We ran r2SCAN+rVV10 on polar o-HfO$_2$ with 6.25% of the cations replaced by Er and 1.56% of the O sites left vacant as compensation (in-plane lattice fixed to the polar phase's (111) plane at -2% biaxial strain, most stable orientation of this phase, one Hf$_{30}$Er$_2$O$_{63}$ special quasirandom structure) (remark: not checked against measurements) and found that its total energy relative to the ferroelectric orthorhombic (Pca2_1) film is -0.6 meV per formula unit.
When polar o-HfO$_2$ with 6.25% of the cations replaced by Mg and 3.12% of the O sites left vacant as compensation (in-plane lattice fixed to the polar phase's (111) plane at 0% biaxial strain, most stable orientation of this phase, one Hf$_{30}$Mg$_2$O$_{62}$ special quasirandom structure) is calculated with r2SCAN+rVV10 (remark: not checked against measurements), the total energy relative to the ferroelectric orthorhombic (Pca2_1) film is 0.0 meV per formula unit.